Simulation summary

| Formula | Space group | Case | Theory | Remark | Result | observed |
|---|---|---|---|---|---|---|
| Rh8Cu | I4/mmm | (110) surface, 5.6 Å film | r2SCAN+SOC | - | work function 4.97 eV | - |
| Co1 Nb1 P1 | P-62m | (10-10) surface plane, thickness t = 20.8 Å | HSE06 hybrid DFT | - | calculated band gap 0.00 eV | - |
| Ag1 Al1 | P2₁/m | - | HSEsol | - | density of states within about 0.2 eV of the Fermi level 0.216 states/eV per atom | - |
| Au1 Pt4 | C2/m | - | PET-OMat-S (machine-learned potential) | - | shear modulus (Hill average) 39.15 GPa; Young's modulus (Hill average) 110.9 GPa; Poisson's ratio (Hill average) 0.416; longitudinal speed of sound in a polycrystal 3.660 km/s; transverse speed of sound in a polycrystal 1.389 km/s; elastic Debye temperature 186.2 K | - |
| La1 Mg3 | P6₃/mmc | - | HSE06 hybrid DFT | doubtful: it includes the strain energy of another functional's geometry | energy of formation -0.14 eV/atom | La1 Mg3 (Fm-3m): formation enthalpy -53.6 kJ/mol |
| C1 Pd1 Ta2 | R-3m | neutral point defect V(Pd), 28-site supercell | HISS | - | density of states within about 0.4 eV of the Fermi level 0.402 states/eV per atom | - |
| CsRb3Ge2Cl6Br2 | Amm2 | - | N12-SX | - | calculated band gap 2.42 eV | - |
| MgTaRu2 | Fm-3m | (110) surface, 8.8 Å film | r2SCAN meta-GGA | - | mean distance to the nearest neighbour 2.593 Å; distance between the film's outermost nuclei 7.182 Å; shortest distance between two atoms 2.531 Å | - |
| Cr1 Na2 O4 | I-42m | (100) surface plane, thickness t = 8.3 Å | optPBE-vdW | - | electron affinity 4.31 eV | - |
| SrCuGaN | P4/nmm | - | DFT (PBEsol) | - | elastic constant C44 32.46 GPa; Poisson's ratio (Hill average) 0.324; longitudinal speed of sound in a polycrystal 4.716 km/s; transverse speed of sound in a polycrystal 2.407 km/s; elastic Debye temperature 313.8 K | - |
| I2 Mg1 | P3m1 | 2D sheet, layer count 2 | r2SCAN+D3(BJ)+SOC | - | ionization energy 6.36 eV | - |
| TiCoSi | P-62m | Ag substituting for Si (next to 3 Co and 6 Ti), 1 in 9 | DFT (PBEsol) | doubtful: the average over energy may be far from the value at the Fermi level itself, and can even change the other way | density of states within about 0.4 eV of the Fermi level 0.760 states/eV per atom | - |
| La2 Li1 O6 Re1 | P2₁/c | neutral point defect Li(La), 40-site supercell | HSEsol | - | calculated widest gap near the Fermi level 1.660 eV; calculated gap between filled and empty levels 1.047 eV; net spin moment of the cell 6 μB; largest spin moment on one atom 1.037 μB | - |
| ZrSnS2Se2 | C2/m | sheet, 2 layers | r2SCAN-L | - | ionization energy 6.32 eV | - |
| Mg1 S1 Se2 Zn2 | I-4m2 | (100) surface plane, thickness t = 9.9 Å | HSE03 | doubtful: it includes the strain energy of another functional's geometry | surface energy 0.42 J/m2 | - |
| Ca2 Pd6 Si1 | R-3m | (0001) surface plane, thickness t = 5.0 Å | HSE06 hybrid DFT | - | work function 4.33 eV | - |
| Ca2Ir2InSn3 | Cm | neutral Ca vacancy (next to 3 In, 3 Ir and 7 Sn), 32-atom cell | r2SCAN meta-GGA | - | mean outward shift of the defect site's first shell of neighbours -0.041 Å; largest shift of a host atom 0.092 Å | - |
| Pt2 Te3 | R-3m | - | rev-vdW-DF2 | - | density of states within about 0.4 eV of the Fermi level 0.324 states/eV per atom | - |
| ordered BiSbS₁.₅Te₁.₅ | Pm | 2D sheet, 1 ML | DFT-LDA | doubtful: it includes the strain energy of another functional's geometry | energy of formation -0.21 eV/atom | - |
| MgLa2VO6 | R-3 | (11-20) surface, 8.3 Å film | HISS | doubtful: this k-mesh is coarse for a metal | electron affinity 2.71 eV | - |
| SnS2 | R-3m | Te substituting for Sn (site 2 of 2), 1 in 12 | HSE06 hybrid DFT | - | calculated widest gap near the Fermi level 1.216 eV; calculated gap between filled and empty levels 1.216 eV | undoped SnS2 (P-3m1): band gap 2.2 eV (298 K, direct) |
| Ge3 Mg1 Sr1 | Cmcm | - | DFT-LDA | - | density of states within about 0.2 eV of the Fermi level 0.331 states/eV per atom | - |
| gahnite (ZnAl₂O₄) | - | point defect Sc(Al), 1 out of 16 | r2SCAN meta-GGA | - | lattice constant a 8.119 Å; mean distance from the doped site to its 6 nearest neighbours 2.071 Å; change in volume per atom 1.503 % | - |
| RhTeS2 | R-3m | (11-20) surface, 5.3 Å film | r2SCAN meta-GGA | - | density of states within about 0.2 eV of the Fermi level 0.545 states/eV per atom | - |
| As2 S1 Te2 | P-1 | - | r2SCAN+D3(BJ) | - | calculated band gap 0.26 eV | - |
| Au1 Sb1 Sn1 | P3m1 | neutral point defect Sbᵢ, pure-element reservoirs, 27-atom supercell | DFT (PBEsol) | doubtful | defect formation energy 0.72 eV | - |
| Al3 Cu1 Ni4 | P4/mmm | (110) surface plane, thickness t = 8.1 Å | HSE06 hybrid DFT | - | work function 4.69 eV | - |
| Al1 B1 Ga4 P6 | P3m1 | neutral point defect Al(B), pure-element reservoirs, 48-atom supercell | PBEsol+D3 | doubtful: it includes the strain energy of another functional's geometry | defect formation energy -2.10 eV | - |
| SrCaPt | F-43m | neutral Pt vacancy, 48-atom cell | r2SCAN meta-GGA | doubtful: the moment doesn't fit the electron count, so bands are partly filled on this k-mesh | calculated gap between filled and empty levels 0.000 eV | - |
| Ba1 Cl4 Pd1 | Pbcn | point defect Ag(Pd), 1 out of 4 | DFT (PBEsol) | - | net spin moment of the cell 1 μB; largest spin moment on one atom 0.341 μB | - |
| CoAg2Al2 | I4mm | - | PBEsol+DMFT | - | largest lasting moment of a d shell in the paramagnet 0.432 μB; largest instantaneous moment of a d shell 1.408 μB | - |
| ordered Ga₂.₅Al₀.₅N₂P | R3 | point defect B(Ga) (next to 4 N), 1 out of 10 | HSE06 hybrid DFT | - | lattice constant a 5.804 Å; lattice constant c 16.27 Å; mean distance from the doped site to its 4 nearest neighbours 1.730 Å; change in volume per atom -5.015 % | - |